Computed values

| Compound | Symmetry | Functional | Remark | Result |
|---|---|---|---|---|
| La2TiN2Se2 | I4/mmm | HSE06 | - | theoretical density 6.524 g/cm^3; average distance from each atom to its closest neighbor 2.414 angstrom; unit cell dimension a 4.105 angstrom; c-axis lattice parameter 15.45 angstrom; ⟨d⟩ from the Ti site to its 4 NNs 2.053 angstrom |
| KO2I | C2/c | PBEsol | - | theoretical density 3.890 g/cm^3; average distance from each atom to its closest neighbor 2.088 angstrom; unit cell dimension a 7.400 angstrom; b-axis lattice constant 7.253 angstrom; c-axis lattice parameter 7.264 angstrom; interaxial angle β in the conventional cell 119.9 degrees |
| Mg2FeIr4Ge3 | P-4m2 | r2SCAN | - | theoretical density 10.80 g/cm^3; average distance from each atom to its closest neighbor 2.549 angstrom; unit cell dimension a 3.984 angstrom; c-axis lattice parameter 10.58 angstrom; ⟨d⟩ from the Mg site to its 16 NNs 3.186 angstrom |
| SrCaMg4Cu4 | P-1 | PBEsol | - | theoretical density 3.688 g/cm^3; average distance from each atom to its closest neighbor 2.650 angstrom; unit cell dimension a 5.649 angstrom; b-axis lattice constant 6.590 angstrom; c-axis lattice parameter 6.596 angstrom; ⟨d⟩ from the Sr site to its 6 NNs 3.100 angstrom |
| AlTe | Fm-3m | PBEsol | - | theoretical density 5.309 g/cm^3; average distance from each atom to its closest neighbor 2.891 angstrom; unit cell dimension a 5.783 angstrom; ⟨d⟩ from the Al site to its 6 NNs 2.891 angstrom |
| Cs2LiBiI6 | Fm-3m | HSE06 | - | theoretical density 4.640 g/cm^3; average distance from each atom to its closest neighbor 3.261 angstrom; unit cell dimension a 12.12 angstrom; ⟨d⟩ from the Bi site to its 6 NNs 3.061 angstrom |
| Ca2MoO5 | I4mm | HSE06 | - | theoretical density 2.804 g/cm^3; average distance from each atom to its closest neighbor 1.934 angstrom; unit cell dimension a 5.866 angstrom; c-axis lattice parameter 8.813 angstrom; ⟨d⟩ from the Ca site to its 4 NNs 2.258 angstrom |
| Nb5TiC3N3 | P3m1 | r2SCAN | - | theoretical density 7.388 g/cm^3; average distance from each atom to its closest neighbor 2.222 angstrom; unit cell dimension a 3.000 angstrom; c-axis lattice parameter 17.03 angstrom; ⟨d⟩ from the Ti site to its 6 NNs 2.220 angstrom |
| SrScAuSe3 | P21/m | r2SCAN | - | theoretical density 6.459 g/cm^3; average distance from each atom to its closest neighbor 2.740 angstrom; unit cell dimension a 8.040 angstrom; b-axis lattice constant 4.037 angstrom; c-axis lattice parameter 9.327 angstrom; interaxial angle β in the conventional cell 105.8 degrees |
| SnSc2Te4 | R-3m | rev-vdW-DF2 | - | theoretical density 5.320 g/cm^3; average distance from each atom to its closest neighbor 2.875 angstrom; unit cell dimension a 4.153 angstrom; c-axis lattice parameter 45.09 angstrom; closest interatomic contact involving tin 2.984 angstrom |
| Ru2CoPt4Ti | P4/mmm | r2SCAN | not the ground state | theoretical density 15.76 g/cm^3; average distance from each atom to its closest neighbor 2.700 angstrom; unit cell dimension a 3.819 angstrom; c-axis lattice parameter 7.871 angstrom; ⟨d⟩ from the Ti site to its 12 NNs 2.734 angstrom |
| cubic perovskite KYbF3 | Pm-3m | r2SCAN | - | theoretical density 5.524 g/cm^3; average distance from each atom to its closest neighbor 2.342 angstrom; unit cell dimension a 4.325 angstrom; ⟨d⟩ from the K site to its 12 NNs 3.058 angstrom |
| NaHSe | P4mm | rev-vdW-DF2 | - | theoretical density 2.264 g/cm^3; average distance from each atom to its closest neighbor 1.988 angstrom; unit cell dimension a 4.213 angstrom; c-axis lattice parameter 4.255 angstrom; closest interatomic contact involving sodium 2.980 angstrom |
| BaBiCuTe2Se | Cmc21 | r2SCAN | - | theoretical density 6.667 g/cm^3; average distance from each atom to its closest neighbor 2.770 angstrom; unit cell dimension a 4.421 angstrom; b-axis lattice constant 14.42 angstrom; c-axis lattice parameter 11.63 angstrom; ⟨d⟩ from the Bi site to its 6 NNs 3.066 angstrom |
| TaW2Pb | Ama2 | r2SCAN | - | theoretical density 17.63 g/cm^3; average distance from each atom to its closest neighbor 2.682 angstrom; unit cell dimension a 5.222 angstrom; b-axis lattice constant 7.391 angstrom; c-axis lattice parameter 7.378 angstrom; ⟨d⟩ from the Pb site to its 12 NNs 2.919 angstrom |
| KLi2LaBi2 | P-3m1 | PBEsol | - | theoretical density 5.686 g/cm^3; average distance from each atom to its closest neighbor 3.034 angstrom; unit cell dimension a 4.847 angstrom; c-axis lattice parameter 8.754 angstrom; ⟨d⟩ from the K site to its 14 NNs 3.796 angstrom |
| Hf2TaW6 | C2/m | r2SCAN | - | theoretical density 17.78 g/cm^3; average distance from each atom to its closest neighbor 2.760 angstrom; unit cell dimension a 13.34 angstrom; b-axis lattice constant 4.553 angstrom; c-axis lattice parameter 5.394 angstrom; interaxial angle β in the conventional cell 110.6 degrees |
| Al7Sb5As2 | R3m | r2SCAN | - | theoretical density 4.073 g/cm^3; average distance from each atom to its closest neighbor 2.586 angstrom; unit cell dimension a 4.272 angstrom; c-axis lattice parameter 73.31 angstrom; ⟨d⟩ from the Sb site to its 4 NNs 2.648 angstrom |
| Zn3MgS4 | Cmmm | HSE06 | - | theoretical density 4.350 g/cm^3; average distance from each atom to its closest neighbor 2.539 angstrom; unit cell dimension a 7.219 angstrom; b-axis lattice constant 10.20 angstrom; c-axis lattice parameter 3.614 angstrom; ⟨d⟩ from the Zn site to its 6 NNs 2.546 angstrom |
| CsHS | P21/m | HSE06 | - | theoretical density 2.880 g/cm^3; average distance from each atom to its closest neighbor 1.980 angstrom; unit cell dimension a 4.925 angstrom; b-axis lattice constant 5.405 angstrom; c-axis lattice parameter 7.325 angstrom; interaxial angle β in the conventional cell 101.0 degrees |
| PtTaBr6 | C2/m | r²SCAN+rVV10 | - | theoretical density 6.096 g/cm^3; average distance from each atom to its closest neighbor 2.477 angstrom; unit cell dimension a 12.75 angstrom; b-axis lattice constant 6.941 angstrom; c-axis lattice parameter 5.796 angstrom; interaxial angle β in the conventional cell 114.6 degrees |
| Rb2SiSb2 | Ibam | HSE06 | - | theoretical density 3.711 g/cm^3; average distance from each atom to its closest neighbor 3.046 angstrom; unit cell dimension a 7.673 angstrom; b-axis lattice constant 14.68 angstrom; c-axis lattice parameter 7.032 angstrom; ⟨d⟩ from the Si site to its 4 NNs 2.604 angstrom |
| MgCd3SeTe3 | R3m | r2SCAN | - | theoretical density 5.178 g/cm^3; average distance from each atom to its closest neighbor 2.759 angstrom; unit cell dimension a 4.534 angstrom; c-axis lattice parameter 44.49 angstrom; ⟨d⟩ from the Mg site to its 4 NNs 2.717 angstrom |
| TaMoS4 | P-6m2 | r²SCAN+D3(BJ) | - | theoretical density 6.007 g/cm^3; average distance from each atom to its closest neighbor 2.434 angstrom; unit cell dimension a 3.248 angstrom; c-axis lattice parameter 12.26 angstrom; ⟨d⟩ from the Mo site to its 6 NNs 2.418 angstrom |